## tetragonal Rb$_2$SeO$_2$F$_4$ (space group #139)
SevenNet-0 (machine-learned potential) results
bulk modulus K: 17 GPa

## Ti2MoRu (space group P4/mmm)
HSE06 hybrid DFT results
bulk modulus K: 215 GPa

## BaSrSi4 (space group F-43m)
HSE06 hybrid DFT results
bulk modulus K: 31 GPa

## monoclinic Sc$_6$AsPS$_4$ (space group #12)
DFT (PBEsol) results
bulk modulus K: 104 GPa

## TlPSSe2 (space group Immm)
DFT (PBEsol) results
bulk modulus K: 19 GPa

## monoclinic Li$_2$ZnSnSeTe$_3$ (space group #8)
MACE-MPA-0 (machine-learned potential) results
bulk modulus K: 28 GPa

## trigonal Hg$_6$S$_3$Se$_2$Te (space group #156)
MACE-MPA-0 (machine-learned potential) results
bulk modulus K: 41 GPa

## tetragonal NaZn$_2$AlTe$_4$ (space group #121)
optPBE-vdW results
bulk modulus K: 34 GPa

## orthorhombic TaCuIrAl (space group #47)
DFT (PBEsol) results
bulk modulus K: 208 GPa

## trigonal Pb$_2$In$_2$STe$_4$ (space group #164)
rVV10 results
bulk modulus K: 35 GPa

## hexagonal YTaN$_2$ (space group #194)
HSE06 hybrid DFT results
bulk modulus K: 268 GPa

## orthorhombic La$_2$AgPt$_5$Al$_4$ (space group #65)
PET-OMat-S (machine-learned potential) results
bulk modulus K: 128 GPa